Formula  Space group  Theory  Remark  Result  expt.
Eu₂TeI₂  #164  r2SCAN+rVV10  -  largest atomic magnetic moment 6.91 μ_B; J_s 0.82 T; min(E_non-FM) − E_FM 0.0 meV per magnetic atom  -
plutonium rhodium lead boride (Pu₃Rh₉Pb₂B₄)  #191  DFT (PBE)  -  largest atomic magnetic moment 5.36 μ_B; J_s 0.65 T; spin polarization ratio at the Fermi energy (absolute value) 81 %; min(E_non-FM) − E_FM 35 meV per magnetic atom  -
Heusler Co₂MnTi  #225  DFT (r2SCAN)  -  largest atomic magnetic moment 3.35 μ_B; J_s 1.17 T; spin polarization ratio at the Fermi energy (absolute value) 84 %; min(E_non-FM) − E_FM 122 meV per magnetic atom  -
lanthanum iron antimonide (La₂FeSb₄)  #113  DFT (r2SCAN)  -  largest atomic magnetic moment 2.86 μ_B; J_s 0.00 T; spin polarization ratio at the Fermi energy (absolute value) 0.0 %; min(E_non-FM) − E_FM -170 meV per magnetic atom  -
MnFePt2  P4/mmm  DFT (PBE)  -  largest atomic magnetic moment 3.64 μ_B; J_s 0.72 T; spin polarization ratio at the Fermi energy (absolute value) 64 %; min(E_non-FM) − E_FM -172 meV per magnetic atom  -
potassium iron telluride (KFe₂Te₃)  #11  DFT (r2SCAN)  -  largest atomic magnetic moment 3.22 μ_B; J_s 0.00 T; min(E_non-FM) − E_FM -320 meV per magnetic atom  -
Co₂CsClF₅  #9  DFT (r2SCAN)  -  largest atomic magnetic moment 2.86 μ_B; J_s 0.00 T; spin polarization ratio at the Fermi energy (absolute value) 0.0 %; min(E_non-FM) − E_FM -62 meV per magnetic atom  -
lithium cobalt chromium oxide (Li₂CoCrO₄)  #166  PBE+U  -  largest atomic magnetic moment 2.41 μ_B; J_s 0.00 T; min(E_non-FM) − E_FM -61 meV per magnetic atom  -
strontium manganese iridium oxide (SrMnIrO₆)  #33  DFT (r2SCAN)  -  largest atomic magnetic moment 2.37 μ_B; J_s 0.00 T  -
TiNiGa  P63/mmc  DFT (r2SCAN)  -  largest atomic magnetic moment 0.37 μ_B; J_s 0.00 T; spin polarization ratio at the Fermi energy (absolute value) 0.0 %; min(E_non-FM) − E_FM -4.4 meV per magnetic atom  -
FeCs₂BO₄  #216  r2SCAN+U  -  largest atomic magnetic moment 3.77 μ_B; J_s 0.00 T; min(E_non-FM) − E_FM -24 meV per magnetic atom  -
manganese iron arsenide (MnFe₃As₄)  #6  DFT (r2SCAN)  the magnetic order is undecided  largest atomic magnetic moment 3.20 μ_B; J_s 0.10 T; spin polarization ratio at the Fermi energy (absolute value) 75 %; min(E_non-FM) − E_FM -74 meV per magnetic atom  -
cesium vanadium arsenide (Cs₂VAs₂)  #72  DFT (r2SCAN)  the magnetic order is undecided  largest atomic magnetic moment 1.35 μ_B; J_s 0.00 T; min(E_non-FM) − E_FM -0.7 meV per magnetic atom  -
EuGa₂ intermetallic  #141  DFT (PBE)  -  largest atomic magnetic moment 6.78 μ_B; J_s 1.17 T; spin polarization ratio at the Fermi energy (absolute value) 30 %; min(E_non-FM) − E_FM 1 meV per magnetic atom  -
molybdenum chloride (MoCl₃)  #193  r2SCAN+U+rVV10  -  largest atomic magnetic moment 2.09 μ_B; J_s 0.00 T; min(E_non-FM) − E_FM -145 meV per magnetic atom  -
barium manganese cobalt phosphide (BaMnCoP₂)  #123  DFT (r2SCAN)  the magnetic order is undecided  largest atomic magnetic moment 3.60 μ_B; J_s 0.00 T; spin polarization ratio at the Fermi energy (absolute value) 0.0 %; min(E_non-FM) − E_FM -254 meV per magnetic atom  -
AlB₁₂C₂  #8  DFT (r2SCAN)  -  largest atomic magnetic moment 0.20 μ_B; J_s 0.00 T; min(E_non-FM) − E_FM -48 meV per magnetic atom  -
SrFe2O4  P21/m  r2SCAN+U  -  largest atomic magnetic moment 4.00 μ_B; J_s 0.00 T; min(E_non-FM) − E_FM -1 meV per magnetic atom  -
barium silver tungsten oxide (Ba₂AgWO₆)  #12  DFT (r2SCAN)  -  largest atomic magnetic moment 0.40 μ_B; J_s 0.00 T; min(E_non-FM) − E_FM -56 meV per magnetic atom  -
tungsten chromium boride (W₂CrB₅)  #38  DFT (r2SCAN)  -  largest atomic magnetic moment 1.76 μ_B; J_s 0.26 T; spin polarization ratio at the Fermi energy (absolute value) 1 %; min(E_non-FM) − E_FM 58 meV per magnetic atom  -
rubidium lutetium manganese telluride (RbLuMnTe₃)  #63  r2SCAN+rVV10  -  largest atomic magnetic moment 4.24 μ_B; J_s 0.00 T; min(E_non-FM) − E_FM -71 meV per magnetic atom  -
gadolinium cobalt carbide (GdCoC₂)  #38  DFT (r2SCAN)  -  largest atomic magnetic moment 6.97 μ_B; J_s 1.66 T; spin polarization ratio at the Fermi energy (absolute value) 32 %; min(E_non-FM) − E_FM 2 meV per magnetic atom  -
Fe₃V₃B₂C  #189  DFT (PBE)  -  largest atomic magnetic moment 0.93 μ_B; J_s 0.11 T; spin polarization ratio at the Fermi energy (absolute value) 15 %; min(E_non-FM) − E_FM -19 meV per magnetic atom  -
FeCo₅Pt₂ intermetallic  #123  DFT (r2SCAN)  -  largest atomic magnetic moment 3.17 μ_B; J_s 1.61 T; spin polarization ratio at the Fermi energy (absolute value) 65 %; min(E_non-FM) − E_FM 148 meV per magnetic atom  -
Na2CuCdF7  Imma  DFT (r2SCAN)  -  largest atomic magnetic moment 1.16 μ_B; J_s 0.00 T; min(E_non-FM) − E_FM -182 meV per magnetic atom  -
iron chromium oxide (FeCrO₄)  #109  PBE+U  -  largest atomic magnetic moment 3.25 μ_B; J_s 0.39 T; spin polarization ratio at the Fermi energy (absolute value) 97 %; min(E_non-FM) − E_FM -6 meV per magnetic atom  -
Ba2CeNbO6  C2/m  r2SCAN+U  the magnetic order is undecided  largest atomic magnetic moment 0.93 μ_B; J_s 0.07 T; min(E_non-FM) − E_FM 0.0 meV per magnetic atom  -
potassium nickel arsenide (K₂NiAs₂)  #63  r2SCAN+rVV10  the magnetic order is undecided  largest atomic magnetic moment 0.12 μ_B; J_s 0.04 T; spin polarization ratio at the Fermi energy (absolute value) 36 %  -
FeOF  #31  DFT (PBEsol)  -  largest atomic magnetic moment 3.20 μ_B; J_s 0.00 T; min(E_non-FM) − E_FM -334 meV per magnetic atom  FeOF (P42/mnm): ordered moment 4.8 μB (for Fe, 4.2 K)
CePtSi3  I4mm  DFT (r2SCAN)  -  largest atomic magnetic moment 0.91 μ_B; J_s 0.12 T; spin polarization ratio at the Fermi energy (absolute value) 43 %; min(E_non-FM) − E_FM 3 meV per magnetic atom  -
Li₇Co₃O₁₀  #12  r2SCAN+U  -  largest atomic magnetic moment 0.96 μ_B; J_s 0.00 T; min(E_non-FM) − E_FM -5 meV per magnetic atom  -
lead nickel oxide (PbNiO₃)  #62  PBE+U  -  largest atomic magnetic moment 1.68 μ_B; J_s 0.00 T; min(E_non-FM) − E_FM -35 meV per magnetic atom  -